Simulation summary

Calculations on the Fe$_{Ta}$ defect (site 1 of 2) in 6R-S$_2$Ta (substitution level 1/8) with HSE yield a near-Fermi-level density of states (DOS, window half-width ≈ 0.4 eV) of 0.319 states/eV per atom.
Calculations on the C$_{B}$ defect in tetragonal BPt$_2$Rh$_4$Sc$_2$ (I4/mmm, no. 139) (substitution level 1/4) with r2SCAN+rVV10 yield a near-Fermi-level density of states (DOS, window half-width ≈ 0.4 eV) of 0.599 states/eV per atom.
With HISS, we obtain for F substituting for O in Y4O (Pm-3m) (1 in 8) a near-Fermi-level density of states (DOS, window half-width ≈ 0.4 eV) of 1.085 states/eV per atom.
Calculations on a neutral Zr vacancy in YZrSe3 (P-1) (30-atom cell) with vdW-DF-C09 yield a near-Fermi-level density of states (DOS, window half-width ≈ 0.4 eV) of 0.288 states/eV per atom.
With DFT-LDA, we obtain for monoclinic As$_4$Ga$_6$NSb (Cm, no. 8) a near-Fermi-level density of states (DOS, window half-width ≈ 0.4 eV) of 0.111 states/eV per atom.
With DFT-LDA, we obtain for orthorhombic CoGaGe (Pnma, no. 62) a near-Fermi-level density of states (DOS, window half-width ≈ 0.4 eV) of 0.586 states/eV per atom.
Calculations on orthorhombic GeMnNi with GGA-PBEsol yield a near-Fermi-level density of states (DOS, window half-width ≈ 0.4 eV) of 0.515 states/eV per atom, a spin polarisation near the Fermi level of -40.32 % and a highest spin magnetic moment among all atomic sites of 2.878 Bohr magnetons.
With optB88-vdW, we obtain for Zr3Pd12In (P4/mmm) a near-Fermi-level density of states (DOS, window half-width ≈ 0.4 eV) of 0.171 states/eV per atom.